Calculated properties

compound & space group & method & result \\
\hline
rhombohedral BaCN$_{2}$ & R-3m, rhombohedral & r²SCAN & electron density of states mass 0.58 m_e; effective density of conduction states at 300 K 1.1e+19 per cm³; distance to the next conduction band 2.54 eV; hole mass 1.3 m_e; hole density of states mass 5.2 m_e; effective density of valence states at 300 K 2.9e+20 per cm³ \\
rhombohedral ScK$_{2}$CsI$_{6}$ & R3, rhombohedral & r2SCAN+rVV10 & theoretical least direct gap with spin-orbit coupling 2.71 eV \\
cubic SnAlMo$_{6}$ & Pm-3, cubic & r²SCAN & reflectance (450 nm) 57 %; reflectance (550 nm) 60 %; reflectance (633 nm) 59 %; reflectance (650 nm) 59 % \\
Zr2NbGe2 & P4/mbm & r²SCAN & permittivity at 633 nm (ε1) 3.6; permittivity at 633 nm (ε2) 17 \\
orthorhombic Cu$_{6}$Ni$_{6}$Sc & Immm, orthorhombic & r²SCAN & absorption of a small sphere in water (400 to 700 nm) 16 μm²/μm³; absorption of a small sphere in water (700 to 1350 nm) 4.4 μm²/μm³ \\
monoclinic U$_{2}$Cs$_{2}$O$_{7}$ & C2/m, monoclinic & r²SCAN & elastic constant (C44) 12.2 GPa; elastic constant (C55) 18.4 GPa; elastic constant (C66) 17.8 GPa; elastic constant (C15) 1.8 GPa; elastic constant (C25) -3.4 GPa; elastic constant (C35) 2.9 GPa \\
triclinic C$_{14}$H$_{6}$Ag$_{2}$N$_{2}$NiO$_{10}$ & P-1, triclinic & r2SCAN+rVV10 & mean Bader charge (Ag) 0.70 e; mean Bader charge (Ni) 1.39 e; mean Bader charge (C) 0.65 e; mean Bader charge (O) -1.11 e; mean Bader charge (N) -0.74 e; mean Bader charge (H) 0.11 e \\
triclinic C8H7CoNO5 & P-1 & r2SCAN+rVV10 & electron mass within layers 49 m_e; electron density of states mass 19 m_e; effective density of conduction states at 300 K 2.1e+21 per cm³; distance to the next conduction band of its spin 0.34 eV; hole density of states mass 21 m_e; effective density of valence states at 300 K 2.4e+21 per cm³ \\
orthorhombic AlFeZr & Imma, orthorhombic & r²SCAN & electrons per atom (filled shells, Zr 4d) 3.1; band centre from the Fermi level (filled shells, Zr 4d) -1.84 eV; electrons per atom (filled shells, Fe 3d) 6.7; band centre from the Fermi level (filled shells, Fe 3d) -2.43 eV; electrons per atom (filled shells, Al 3p) 2.5; band centre from the Fermi level (filled shells, Al 3p) -2.98 eV \\
Sc3Ni2Rh & P4/mmm & r²SCAN & unscreened plasma energy of free electrons 5.49 eV; least unscreened plasma energy over polarisations 5.12 eV; lowest plasmon 12.72 eV; plasmonic quality −ε1/ε2 at 633 nm 0.38; sunlight absorbed by an opaque piece 41 %; daylight through a 10 nm film 50 % \\
tetragonal Zn$_{2}$Ir$_{2}$CoFeNb$_{2}$ & P-4m2, tetragonal & r²SCAN & energy of formation -0.3 eV per atom \\
trigonal Al$_{2}$InF$_{9}$ & P321, trigonal & r²SCAN & mean Bader basin volume (In) 11.6 Å³; mean Bader basin volume (Al) 3.0 Å³; mean Bader basin volume (F) 14.2 Å³ \\